a regular Si-Si bond with added N near the interface of SiO2 on Si0.75Ge0.25(001) strained to Si, 1.6 Å into the Si0.75Ge0.25 from interface 1; HISS (remark: one site in one model; its rebonding leaves an atom further out short of a bond; not checked against measurements); detachment energy of nitrogen as a free atom, with the charge state staying at 0 5.83 eV; binding energy with respect to free atomic nitrogen for a Fermi level at the Si0.75Ge0.25 conduction-band edge (positive means favourable) 6.32 eV
N-decorated O vacancy near the interface of amorphous HfO2 on amorphous InGa3Zn2O8, 0.1 Å into the amorphous HfO2 from interface 2; DFT-r2SCAN (remark: one site in one model; the defect moves or rebonds away from this site; a lower structure may be missing; the passivant doesn't stay bonded at the defect; includes a wider rearrangement of the stack; its depth differs with its charge; not checked against measurements); N binding energy with EF at the valence band edge of a-InGa3Zn2O8 (free-atom reference, positive = bound) 4.31 eV
Se vacancy–N complex near the amorphous Al2O3/monolayer WSe2 interface, 1.6 Å into the monolayer WSe2 from interface 1; HSE06+D3(BJ) (remark: one site in one model; includes a wider rearrangement of the stack; not checked against measurements); detachment energy of nitrogen as a free atom, with the charge state staying at 0 6.61 eV; detachment energy of nitrogen as a free atom, with the charge state staying at -1 7.40 eV; energy released on binding a free N atom, Fermi level at the valence band maximum of monolayer WSe2 6.61 eV; Eb relative to an isolated N atom (positive if bound), EF at midgap of monolayer WSe2 7.05 eV; N binding energy vs. the free atom, positive when bound, EF at the 1L-WSe2 CBM 7.40 eV
an O vacancy with added N near the interface of amorphous SiO2 on amorphous InGaZnO4, 2.2 Å into the amorphous InGaZnO4 from interface 2; HISS (remark: one site in one model; not checked against measurements); detachment energy of nitrogen as a free atom, with the charge state staying at 0 4.46 eV; detachment energy of nitrogen as a free atom when the Fermi level lies at the conduction band edge of amorphous InGaZnO4 5.20 eV
an S vacancy with added N near the interface of amorphous SiO2 on monolayer MoS2, 1.5 Å into the monolayer MoS2 from interface 1; r2SCAN+rVV10 (remark: one site in one model; not checked against measurements); detachment energy of nitrogen as a free atom, with the charge state staying at 0 5.88 eV; energy released on binding a free N atom, Fermi level at the valence band maximum of monolayer MoS2 5.88 eV; Eb relative to an isolated N atom (positive if bound), EF at midgap of monolayer MoS2 6.11 eV
O vacancy plus N close to the interface between orthorhombic-phase Hf0.5Zr0.5O2(100) and amorphous Al2O3, 0.0 Å into the amorphous Al2O3 from interface 1; DFT-HSE06 (remark: one site in one model; not checked against measurements); detachment energy of nitrogen as a free atom, with the charge state staying at +1 4.08 eV; detachment energy of nitrogen as a free atom, with the charge state staying at 0 6.18 eV; detachment energy of nitrogen as a free atom, with the charge state staying at -1 9.02 eV; binding energy (positive if bound) relative to a free N atom (Fermi level at the CBM of orthorhombic Hf0.5Zr0.5O2) 9.02 eV
N-decorated O vacancy near the interface of amorphous La2O3 on amorphous SiO2, 1.8 Å into the amorphous La2O3 from interface 1; DFT-HSE06 (remark: one site in one model; the defect moves or rebonds away from this site; a lower structure may be missing; the passivant doesn't stay bonded at the defect; an unsure charge correction; its depth differs with its charge; not checked against measurements); N binding energy with EF at the valence band edge of a-La2O3 (free-atom reference, positive = bound) 9.34 eV
an O vacancy with added N near the interface of amorphous Al2O3 on amorphous InGaZnO4, 2.4 Å into the amorphous InGaZnO4 from interface 1; HISS (remark: one site in one model; a nearby site is lower; a lower state of another sort isn't counted; a lower structure may be missing; includes a wider rearrangement of the stack; not checked against measurements); N binding energy with EF at the valence band edge of a-InGaZnO4 (free-atom reference, positive = bound) 11.52 eV; energy required to remove the N atom to a free atom, with the Fermi level at midgap of amorphous InGaZnO4 6.19 eV